Calculated properties

rev-vdW-DF2//r²SCAN+rVV10 gives the reaction [C2H5O]* + HfCp2Me2 → Me* + [C2H5O]Hf(C5H5)2Me (HfCp2Me2 = bis(cyclopentadienyl)dimethylhafnium) at a full inhibitor layer of ethanol (bound by EtOH → C2H5O* + ½ H2; 6.7 per nm²) on clean (110) surface of tungsten (1.48 nm² periodic slab model) (remark: not checked against measurements) a ΔE, separated reactants → adsorbed products of 0.00 eV.
r²SCAN on r²SCAN+rVV10 geometries gives the reaction B-O + NH3 → B-NH2 + H-O of one molecule with one B-O bond in borophosphosilicate glass with three B and two P to 14 Si (modelled as Si28B6P4O75) (at one 1.36 Å bond picked as typical, with the attacked B bonded to 3 O, and the leaving O to 1 B and 1 Si at an angle of 127° to the bond) (remark: the same calculation in r2SCAN+rVV10 missed its lab check on reaction energies; the glass is a bond-switching model) an E(product) − E(empty glass) − E(free molecule) of 0.19 eV.